Task: estimate the collision-limit rate theory on r2SCAN-D4//ωB97X-D3(BJ) result for the gas-phase ligand exchange MoBr4 + AlCl3 → MoBr3Cl + AlBrCl2 (remark: not checked against measurements; no saddle was found, and the real rate may be far lower).
Answer: log10 of an upper bound on the rate constant in cm³ molecule⁻¹ s⁻¹ (100 °C, high-pressure limit) -9.9, log10 of an upper bound on the rate constant in cm³ molecule⁻¹ s⁻¹ (200 °C, high-pressure limit) -9.8, log10 of an upper bound on the rate constant in cm³ molecule⁻¹ s⁻¹ (300 °C, high-pressure limit) -9.7 and log10 of an upper bound on the rate constant in cm³ molecule⁻¹ s⁻¹ (400 °C, high-pressure limit) -9.6

Q: What does r2SCAN on rescaled PBEsol geometries give for a free-standing 0.64 nm thick (10-10) film of Co (P63/mmc) (6 atomic layers, both faces Co-terminated and cut 0.71 Å above the next layer, 300 K, current along [0001]) (remark: not checked against measurements)?
A: The ballistic conductance per width (Fermi level shifted by -0.2 eV) is 8.24 G₀/nm, the ballistic conductance per width (Fermi level shifted by -0.1 eV) is 7.21 G₀/nm, the ballistic conductance per width (Fermi level shifted by +0.1 eV) is 7.33 G₀/nm and the ballistic conductance per width (Fermi level shifted by +0.2 eV) is 8.18 G₀/nm.

Q: What does scalar-relativistic Hartree-Fock give for an isolated pair of neutral F and Cu atoms (lowest electronic state found, head-on collision, by centre-of-mass energy) (remark: not checked against measurements)?
A: The distance of closest approach (at 1000 eV) is 0.3984 Å and the distance of closest approach (at 3000 eV) is 0.256 Å.

Q: What does GGA-PBEsol give for the fcc Rh symmetric tilt GB (Σ = 25, GB plane (430), tilt axis [001]) (remark: not checked against measurements)?
A: The work of separation is 4.47 J/m².

Q: What does ωB97M-V/C-PCM//B3LYP-D4 give for B–O bond cleavage in B(OH)2-OSi(OH)3 (a borosilicate glass cluster model) by H3PO4 in aqueous solution (associative pathway, 2 additional explicit waters, etchant concentration 1 mol/L) (remark: this method missed its lab check)?
A: The Gibbs energy barrier at 25 °C (largest rise from the reactants or any minimum reached first) is 54.4 kJ/mol and the log10 of the Eyring rate per bond in s⁻¹ (25 °C, 1 mol/L of etchant) is 3.3.

Q: What does collision theory for hard spheres 5 Å across give for the gas-phase insertion VCl4 + SiH2 → V(SiH2Cl)Cl3 (remark: not checked against measurements; no saddle was found, and the real rate may be far lower; one step's saddle wasn't found in DFT; may be far slower at low pressure)?
A: The log10 of an upper bound on the rate constant in cm³ molecule⁻¹ s⁻¹ (100 °C, high-pressure limit) is -9.4, the log10 of an upper bound on the rate constant in cm³ molecule⁻¹ s⁻¹ (200 °C, high-pressure limit) is -9.3, the log10 of an upper bound on the rate constant in cm³ molecule⁻¹ s⁻¹ (300 °C, high-pressure limit) is -9.3 and the log10 of an upper bound on the rate constant in cm³ molecule⁻¹ s⁻¹ (400 °C, high-pressure limit) is -9.2.

Task: estimate the r2SCAN-D4/SMD//B3LYP-D4 result for the conversion of H2O and SiH(OH)(SiH3)(OSiH3) to Si(OH)2(SiH3)(OSiH3) and H2 in an aqueous medium (1 M undissociated species in pure water, implicit solvent only) (remark: checked against only a few measurements).
Answer: Gibbs energy of reaction at 25 °C -97.3 kJ/mol

Q: What does r2SCAN-D4//PBE0-D3(BJ) give for the gas-phase reaction PH2I → PH2 + I?
A: The bond dissociation enthalpy at 298 K is 203.4 kJ/mol.